First-principles data

According to B3LYP-D4/C-PCM with 12 explicit outer waters, the aqueous species Mn(C<sub>2</sub>H<sub>8</sub>N<sub>2</sub>)<sub>2</sub>(H<sub>2</sub>O)<sub>2</sub>²⁺ (octahedral, sextet, ligand bound by 4 amine N; ligand, in any protonation state: ethylenediamine) has a mean bond length from Mn to the ligand's amine N of 2.279 Å, a mean bond length from Mn to water of 2.257 Å, a number of hydrogen bonds donated to the outer waters of 6 and a number of hydrogen bonds accepted from the outer waters of 2. At the r2SCAN+rVV10 on rev-vdW-DF2 geometries level, an ordered monolayer of the phosphonic acid C12H27O3P (R-PO(OH)2 → RPO3H* + H*, R = dodecyl, H* on a surface anion) on bare AlN(10-10) (4.32 molecules per nm², 2 per cell) (remark: this kind of calculation missed its lab check; such changes were mostly too negative; protons moved, so the layer isn't quite the equation's product; the molecules pull a cation off the surface, and may etch it) shows a change in work function on coating (the step in the vacuum level, with no band bending) of -0.69 eV. According to r2SCAN ΔSCF on r2SCAN+rVV10 geometries, a Cl atom (bonded to Mo, and to 3 Co of the surface) of intact adsorbed MoOCl4 on bare Co(0001) slab (coverage 1.19 per nm²) (remark: not checked against measurements; at best metastable, as a reacted form is lower) has a core-level Cl 2p3/2 binding-energy shift (relative to Cl bonded to Mo in gaseous MoOCl4, after adding the adsorbate-free surface's work function) of -1.95 eV, an initial-state part of the Cl 2p3/2 shift (relative to Cl bonded to Mo in gaseous MoOCl4, after adding the adsorbate-free surface's work function) of 0.54 eV and a final-state (screening) part of the Cl 2p3/2 shift (relative to Cl bonded to Mo in gaseous MoOCl4, after adding the adsorbate-free surface's work function) of -2.49 eV. According to ωB97M-V//r2SCAN+rVV10, the reaction O-AlEt2* + OH → O-AlEt(OH)* + Et (ligand's substitution by a radical; following O-H* + AlEt3 → O-AlEt2* + C2H6; the grafted Al is bonded to one O and one OH of the surface) on hydroxylated α-Al2O3(0001), with 15.3 bridging OH per nm² (1.37 nm² cell) (remark: not checked against measurements; an electron probably moves on adsorption; the surface has already gained unpaired spins) has an adsorption energy before reaction (negative if bound) of -2.06 eV. At the ωB97M-V//r2SCAN+rVV10 level, the etch step *OH + *OH → *O + H2O(g) (H2O forming from OH and a neighbouring OH; once the site has reacted with 2 HBr) on clean NiO(100) slab (1.38 nm² cell) (remark: not checked against measurements; no Hubbard U; the initial surface may have a lower form) shows an activation barrier of 2.08 eV and a reverse barrier (from the adsorbed products) of 0.54 eV. At the PBEsol on HSE06 geometries level, Co incorporated on the Zr sublattice (Co<sub>Zr</sub>) in monoclinic ZrO<sub>2</sub> in P2<sub>1</sub>/c (charge 0, spin 5/2, about C1 symmetry, nucleus: Zr with 7 O at 2.05 to 2.26 Å, 3.8 Å from the atom with the most spin) (remark: hardly checked against measurements for such a metal; the isotropic part lacks core polarization) shows an axial ⁹¹Zr hyperfine coupling b (A∥ = a + 2b) of -0.77 MHz. At the r2SCAN with HSE06 band edges level, Nb incorporated on the Al sublattice (Nb<sub>Al</sub>) in luzonite-type Ga<sub>0.75</sub>Al<sub>0.25</sub>As (an ordered alloy) shows a zero phonon line (electron capture at charge +1) of 1.25 eV, a relaxation energy (electron capture at charge +1) of 0.10 eV and an emission width at 300 K (electron capture at charge +1) of 0.17 eV. According to DFT-HSE06, interstitial Ar in Zn2SnO4 in P4122 (remark: the carriers may be the host's own; a lower state may be missing; the guest may have taken a host atom's site; a further charge may be stable; this method missed its lab check) has a highest stable charge of 2 e.